According to r²SCAN on r²SCAN+rVV10 geometries, the reaction Mg-O + HCl → Mg-Cl + H-O of one molecule with one Mg-O bond in MgSiO3 glass (at a representative 2.35 Å Mg–O bond, with the attacked Mg coordinated by 6 O, and the leaving O by 1 Si and 3 Mg at 79°, 113° and 126° to that bond) (remark: the same calculation in r2SCAN+rVV10 missed its lab check on reaction energies; a learned potential made the glass; other bonds change too; the search is unsure in glasses with a metal; the molecule splits at another bond first) has a ΔE_rxn (vs. free molecule + empty glass, negative = favourable) of 1.13 eV. At the transition-state theory on PBEsol with r²SCAN+rVV10's prefactor level, a gold adatom on aluminum (100) (remark: the same calculation in r2SCAN+rVV10 missed its lab check on barriers) shows a single-path hopping rate in the most favourable direction at 25 °C of 4.3e-06 s⁻¹, a single-path hopping rate in the most favourable direction at 100 °C of 0.017 s⁻¹, a single-path hopping rate in the most favourable direction at 250 °C of 200 s⁻¹ and a single-path hopping rate in the most favourable direction at 400 °C of 37000 s⁻¹. At the r2SCAN level, polar orthorhombic (Pca21) HfO2 with Be on 3.12% of the cation sites and compensating vacancies on 1.56% of the O sites ((111) film at +2% biaxial strain, one quasi-random Hf31BeO63 cell, uniform polarization reversal through the tetragonal structure) (remark: not checked against measurements; the tetragonal structure is distorted) shows an energy barrier to polarisation reversal, ΔEb of 52.3 meV per formula unit, an energy of the switched state relative to the initial state, with the dopant sites unchanged of 15.8 meV per formula unit and a spontaneous polarization Ps (half the switched charge along c) of 41.5 μC cm⁻². At the PBEsol on HSE06 geometries level, a zirconium-for-aluminum substitution adjacent to a carbon-for-nitrogen substitution in wurtzite AlN (charge +1, spin 1/2, about C3v symmetry, nucleus: Al with 4 N at 1.89 to 1.90 Å, 2.87 Å from the atom with the most spin) (remark: the isotropic part lacks core polarization) shows a ²⁷Al isotropic hyperfine coupling constant of 11.3 MHz and an axial part b of the aluminum-27 hyperfine interaction (A∥ = A_iso + 2b) of 0.48 MHz. At the r2SCAN level, InAlP2, P-4m2 phase, with 6.25% of P replaced by Ge (1.4 × 10^21 cm^-3) (ordered-alloy model without spin-orbit coupling, periodic arrangement of neutral dopant atoms, undoped bulk r2SCAN cell dimensions) (remark: not checked against measurements) shows a VBM energy of the doped crystal relative to the pristine VBM, after alignment at the host cores of 0.331 eV, a fraction of spectral weight preserved at the valence band edge of 74 %, a VBM weight on Ge of 17 %, a difference in valence band edge energy between spin channels (minority minus majority) of 0.051 eV, a CBM shift upon doping, with host-core alignment of 0.065 eV and a band-unfolding weight of the CBM state of 99 %. At the r²SCAN+rVV10//rev-vdW-DF2 level, SiH3SiH2SiH2 adsorbed on I-precovered (6.5 nm⁻²) Si-terminated TaSi2(10-12) (periodic surface cell of 1.53 square nanometres) (remark: the same calculation in rev-vdW-DF2 missed its lab check on clean surfaces; an adsorbed state may be short-lived; the search may have missed a lower arrangement of the layer) shows a formation energy ΔEf with respect to gaseous SiH4 and H2 of 0.77 eV and a change in adsorption energy relative to the clean surface (positive = weaker binding) of 2.51 eV. According to LAK on r²SCAN geometries, a Ga atom (bonded to 4 O; 3.27 Å from the defect) at an O vacancy (charge +2; the missing O was bonded to 4 Zn; nearest metals Zn at 2.3 Å, Zn at 2.5 Å, Zn at 2.7 Å, Zn at 2.7 Å and Ga at 3.3 Å) in amorphous Ga-Zn mixed oxide with a molar Ga-to-Zn ratio of 1:1 (remark: such values missed their lab check; a learned potential made the glass) has a ⁷¹Ga C_Q of -16.7 MHz. At the r²SCAN molecular dynamics level, one impact of a neutral 12 eV H atom on bare Si(100), with buckled dimers (p(2×2)) (incident along the normal, on a line that passes 1.79 Å from Si at the top and 0.84 Å from Si 1.4 Å below the top, slab at 0 K) (remark: not checked against measurements; the error in the total energy is over a tenth of the energy lost; the slab is thin for this impact; one trajectory, not a mean) shows a kinetic energy of the transmitted H of 11.09 eV and a share of its energy that the transmitted H keeps of 92.4 %. At the r2SCAN level, interstitial oxygen near the Al2O3/Si(001) heterointerface (7.7 Å into the Si from interface 2, the lower (001) face of Si against Al2O3, bonded to 2 Si at charge 0, Fermi level at the VBM of Si, against O2 molecules) (remark: one site in one model; not converged with the cell's size; not checked against measurements) shows a defect formation energy E_f for q = 0 of -2.96 eV. According to HSE06 on r²SCAN geometries, Sn_In at the P core of the 90° Shockley partial dislocation in InP [F-43m] (Burgers vector 1/6⟨112⟩, line along ⟨110⟩, glide plane (111), core structure: glide set, with the double-period reconstruction, one defect per 16.7 Å of line) (remark: not checked against measurements; includes the potential of a charged line, which depends on the cell) has an ε(+1/-1) − E_VBM,bulk at the core of 1.00 eV. According to HSE06 ΔSCF on r²SCAN geometries, a nitrogen-for-oxygen substitution adjacent to an aluminum-for-yttrium substitution in cubic Y2O3 (charge -1, on the Y site with 6 O at 2.25 to 2.33 Å, atom: N with 1 Al at 1.91 Å and 3 Y at 2.32 to 2.38 Å, part of the defect) (remark: such values missed their lab check) has a N 1s core-level binding energy shift relative to substitutional N on the O site in charge state -1 of 0.36 eV. At the r²SCAN+rVV10 level, the reaction O-H* + Si2H6 → O-SiH3* + SiH4 (first ligand exchange) on amorphous InGaZnO4 with 6.9 OH per nm² (1.16 nm² cell) (remark: one patch of a glass that a learned potential made; so low a frequency is only rough) shows a lower bound on the imaginary frequency of the transition state of 198 cm^-1. At the optB86b-vdW on r²SCAN geometries level, a zirconium-for-tantalum substitution in TaN [P-62m] (most stable of the symmetry-inequivalent sites) (remark: not checked against measurements; may not be converged with the cell's size) shows a solution energy of Zr relative to bulk Zr and bulk Ta of -1.43 eV. At the r2SCAN level, polar orthorhombic (Pca21) ZrO2 with La on 9.38% of the cation sites and V on 9.38% of the cation sites (stress-free, one quasi-random Zr26La3V3O64 cell, single domain, axis 1 the long one and 3 along the polarization as counted from fluorite) (remark: not checked against measurements; the polar phase is strongly distorted) shows an elastic stiffness constant C11 of 193 GPa, an elastic stiffness constant C22 of 297 GPa, an elastic stiffness constant C33 of 311 GPa, an elastic stiffness constant C23 of 115 GPa, an elastic stiffness constant C13 of 63 GPa and an elastic stiffness constant C12 of 79 GPa. According to RPBE//rev-vdW-DF2, MoCl4(ads) → MoCl3(ads) + Cl(ads) on Mo3Si(110) (Si termination, I precoverage 5.9 nm⁻²) (periodic surface cell of 1.35 square nanometres) (remark: the reactant is unbound in this method, so this means little) has an activation barrier relative to the adsorbed reactant of 1.50 eV. At the HSE06 level, a palladium-for-zirconium substitution in zircon-type ZrSiO4 shows an emission FWHM at 300 K for electron capture in charge state -1 of 0.81 eV. At the r2SCAN level, Ag diffusion along the coincidence interface of Ir(111) with O-terminated α-quartz SiO2(0001) (matched at 13:4 surface cells, rotated by 13.9°, SiO2 strained by -0.4% and -0.4%) (remark: this method missed its lab check; an idealized interface) shows an Ag_Ir–V_Ir pair migration barrier along [-101] of 2.95 eV, an Ag_Ir–V_Ir pair migration barrier along [1-21] of 2.95 eV, an Ag interstitial/interstitialcy migration energy, [-101] direction of 1.18 eV and an Ag interstitial/interstitialcy migration energy, [1-21] direction of 1.18 eV. According to PW6B95-D3(BJ) on a saddle from the learned potential OrbMol-v2, the gas-phase ligand exchange Ir(EtCp)(cod) + AlCl3 → Ir(cod)Cl + Al(EtCp)Cl2 (cod: 1,5-cyclooctadiene) (remark: not checked against measurements; DFT didn't confirm this saddle) has an electronic energy of the transition state for step 1 of 2 on the singlet pathway relative to the separated reactants of 6.9 kJ mol⁻¹. At the rev-vdW-DF2//r²SCAN+rVV10 level, the removal of one surface atom as GeH(g) on H-covered buckled-dimer Si0.5Ge0.5(100)-p(2×2) (4.9 H per nm², starting from the bare surface) (in-plane supercell area: 1.23 nm2) (remark: not checked against measurements; an upper bound; one random arrangement of the alloy) shows an E_rem, lowest value among the sites found, any ligands sourced from the surface of 5.39 eV. At the r2SCAN level, solute As at a Σ = 3 (110) twist boundary in BCC Mo (areal solute density 1/0.84 nm⁻²) (remark: only its sign was checked against measurements) shows a solute-induced change in the work of separation per solute atom in the Rice-Wang model, solute staying where cleavage leaves it (negative = embrittling) of -1.95 eV and a solute-induced change in work of separation, without solute migration to a more stable surface site of -0.37 J/m2. According to r²SCAN-D4//ωB97X-D3(BJ), the ligand-exchange pathway from IrCl(CO)3 + Si2H6 to IrH(CO)3 + SiH3SiH2Cl in the gas phase (remark: not checked against measurements) has a ΔH_rxn at 298 K of -16.8 kJ mol⁻¹. At the r²SCAN+rVV10 level, Hf0.75Zr0.25O2 (Pbcn, SG 60) with germanium at 6.25% of cation sites (zero external stress, random alloy modelled by one Hf23Zr7Ge2O64 SQS) (remark: not checked against measurements) shows a smallest pseudocubic lattice constant of 4.908 Å, an intermediate axis length of the pseudocubic unit cell of 5.161 Å and a longest pseudocubic lattice constant of 5.641 Å. According to HSE06-D3(BJ)//r²SCAN+rVV10, the reaction Zr* + 4 F* + 2 PEt3(g) → Zr vacancy + ZrF4(PEt3)2(g) at a top Zr atom (originally bonded to 6 F) on β-ZrF4 (100) surface (in-plane supercell area: 1.54 nm2) (remark: not checked against measurements) has an overall energy of reaction per atom etched of 1.26 eV. According to r²SCAN on HSE06 geometries, S on C's site next to vanadium (V, which isn't a vacancy) on Si's site in 4H-SiC [P63mc] (4H polytype, charge 0, spin 3/2, on the quasi-cubic site of C and the quasi-cubic site of Si, about Cs symmetry, nucleus: Si with 4 C at 1.81 to 1.91 Å, 3.2 Å from the atom with the most spin, mean of 2 alike) (remark: the isotropic part lacks core polarization) has an isotropic HFCC of ²⁹Si of -20.4 MHz and an A_dip(²⁹Si) (A∥ = A_iso + 2A_dip) of -0.52 MHz. According to RPBE ΔSCF on r²SCAN+rVV10 geometries, a surface Ir atom (bonded to 9 Ir, and to S of the adsorbate; 1.1 Å below the adsorbate-free surface's top heavy atom) beside reacted SOCl2 (split into ClOS (on Ir and O) and Cl (on Ir)) on Ir(111)-(2×2)-O (θ = 1/4, fcc sites) (surface coverage 0.98 nm⁻²) (remark: other products may be lower) has an Ir 4f7/2 BE (vs. EF, one-point calibration to experiment) of 60.65 eV and an Ir 4f7/2 CLS relative to the substrate component of -0.16 eV. According to r2SCAN, an antimony-for-molybdenum substitution in Mo2N [I41/amd] (remark: not checked against measurements; the host's order may not be its lowest; the perfect host can distort, which makes this less sure; the ideal crystal is unstable in this method) has a solution energy of Sb relative to bulk Sb and bulk Mo of 2.86 eV. According to HSE06 ΔSCF on r²SCAN+rVV10 geometries, a C atom (in a molecule with no bond to the surface; bonded to 3 H and C; one of 4 alike) of intact adsorbed SiH2(NEt2)2 on β-Si3N4(0001) with 6.0 NH2 and 6.0 NH per nm² (coverage 0.67 per nm²) (remark: not checked against measurements) has a C 1s BE shift relative to C bonded to 3 H and C in isolated gas-phase BDEAS of -0.94 eV. According to r²SCAN with half a core hole, an O atom (neighbours Zn at 1.92 Å (which has 4 O), Zn at 1.98 Å (4 O), In at 2.18 Å (6 O), In at 2.20 Å (6 O)) in amorphous In-Zn oxide (In:Zn = 1:5) (defect-free, quenched sample 1, 1 eV broadening, energy scale calibrated to ZnO's measured peak) (remark: not checked against measurements; a learned potential made the glass) has a X-ray absorption cross-section σ at O K-edge peak 1 of 2 of 0.87 Mb and an oxygen K-edge photoabsorption cross section at peak 2 of 2 of 1.07 Mb. At the ωB97M-V//ωB97X-D3(BJ) level, the bimolecular gas-phase insertion step SiHCl + SiBr4 → SiHBrClSiBr3 shows a quantum tunnelling correction factor at 100 °C from the Eckart model for the highest transition state of 1, a quantum tunnelling correction factor at 200 °C from the Eckart model for the highest transition state of 1, a quantum tunnelling correction factor at 300 °C from the Eckart model for the highest transition state of 1 and a quantum tunnelling correction factor at 400 °C from the Eckart model for the highest transition state of 1. According to r²SCAN with half a core hole, an O atom (neighbours Zn at 1.90 Å (which has 4 O), Zn at 1.94 Å (4 O), In at 2.07 Å (5 O)) in amorphous multicomponent oxide with In, Ga and Zn cations in a mole ratio of 4:1:1 (pristine, quenched model 6, 1 eV broadening, energies calibrated against the measured ZnO peak) (remark: not checked against measurements; a learned potential made the glass) has a X-ray absorption cross-section σ at O K-edge peak 1 of 3 of 0.90 Mb, an oxygen K-edge photoabsorption cross section at peak 2 of 3 of 1.07 Mb and an O K-edge XAS peak height (absolute cross section, 3rd of 3 peaks) of 0.52 Mb. At the r²SCAN on r²SCAN+rVV10 geometries level, an O atom (bonded to C; one of 5 alike) of intact adsorbed W(CO)6 on hydroxylated monoclinic ZrO2(-111), with 4.5 bridging OH per nm² (coverage 0.75 per nm²) shows a ground-state QTAIM charge of O of -1.16 e, an O Bader charge (core-hole state, incl. hole charge) of -0.71 e, a Bader electrons gained by the adsorbate upon core-hole creation (overestimates the charge transfer) of 0.08 and an initial-state O 1s CLS range over like atoms (max − min) of 0.10 eV. According to HSE06-D3(BJ)//r²SCAN+rVV10, the reaction O-Ga(NMe2)2* + H2O → O-Ga(NMe2)(OH)* + HNMe2 (co-reactant's ligand exchange; following O-H* + Ga(NMe2)3 → O-Ga(NMe2)2* + HNMe2; the grafted Ga is bonded to one O and one OH of the surface) on hydroxylated (010) surface of β-Ga2O3 with terminal and bridging OH densities of 5.8 and 5.8 nm⁻², respectively (1.37 nm² simulation cell) (remark: not checked against measurements) has an adsorption energy prior to reaction, negative for binding of -0.84 eV, an overall reaction energy at the best site found, separated reactants to separated products of -0.57 eV and a ΔE_rxn from the separated reactants to the adsorbed products, prior to desorption of -0.75 eV.